Simulation summary

Calculations on ordered Na0.5Li0.5C (space group Imm2) with GGA-PBE yield an energy of mixing from LiC and NaC in the Immm structure of 62.76 meV/atom.